SiGe (P3m1), (11-20) surface, 3.9 Å film, hydrogen-capped | PBE | theoretical minimum direct band gap 2.186 eV
FeCo₂(001) (Cmcm), 10.2 Å thick | PBEsol | mean distance to the closest neighbouring atom 2.411 Å | slab thickness between the outermost nuclei 8.353 Å | separation of the closest pair of atoms 2.380 Å